Computed values

Formula, Space group, Functional, Remark, Magnetic moment [μB per atom]
YAuRu2O6, Aea2, r2SCAN, -, 0.00
ZrCo3Ge3, R-3m, r2SCAN, the magnetic order is undecided, 0.07
CoWO3(SeO4), "P-1, triclinic", r²SCAN+U+rVV10, -, 0.00
EuTiCr3As5, "P3m1, trigonal", r2SCAN, the magnetic order is undecided, 0.45
Al2NbO5, "P-1, triclinic", r2SCAN, -, 0.00
Ba2Zn4Mn2As2Te5, "P-3m1, trigonal", r²SCAN+rVV10, -, 0.00
HfV6Rh, Pm, r2SCAN, -, 0.01
LuTaOs4Sn2, "P4/mmm, tetragonal", r2SCAN, -, 0.00